Calculated properties

We ran DFT (PBEsol) on tantalum vanadium selenide (TaVSe$_5$) in I4mm and found that its electronic DOS in a window of about ±0.2 eV centered on the Fermi energy is 0.660 states/eV per atom, its degree of spin polarisation around E$_F$ is 4.72 % and its highest spin magnetic moment among all atomic sites is 0.171 Bohr magnetons. We ran PBE+D3(BJ) on HAsTe$_3$ in R$\bar{3}$ and found that its electronic DOS in a window of about ±0.2 eV centered on the Fermi energy is 0.464 states/eV per atom. We ran DFT (LDA) on TiMoRh3Co3 in P4mm (+0.8% biaxial strain in the (001) plane) and found that its electronic DOS in a window of about ±0.2 eV centered on the Fermi energy is 0.855 states/eV per atom. When copper aluminum antimonide (Cu$_2$AlSb) in Pmn2$_1$ is calculated with DFT (LDA), the electronic DOS in a window of about ±0.2 eV centered on the Fermi energy is 0.330 states/eV per atom.